{"compound": "Ca2BiAlO6", "space_group": "P2_1/c", "method": "r2SCAN", "Ca rms displacement from equilibrium along a, ⟨u_a²⟩^(1/2), at 298 K [Å]": 0.080, "Ca rms displacement from equilibrium along b, ⟨u_b²⟩^(1/2), at 298 K [Å]": 0.078, "u_rms,∥c(Ca, 298 K) [Å]": 0.082, "Bi rms displacement from equilibrium along a, ⟨u_a²⟩^(1/2), at 298 K [Å]": 0.055, "Bi rms displacement from equilibrium along b, ⟨u_b²⟩^(1/2), at 298 K [Å]": 0.053, "u_rms,∥c(Bi, 298 K) [Å]": 0.054}
{"compound": "BaPb2(CO3)2F2", "space_group": "R-3m", "method": "r²SCAN+rVV10", "u_rms,∥c(O, 298 K) [Å]": 0.141, "√⟨u_⊥c²⟩ of O at 298 K [Å]": 0.096, "u_rms,∥c(F, 298 K) [Å]": 0.100, "√⟨u_⊥c²⟩ of F at 298 K [Å]": 0.170}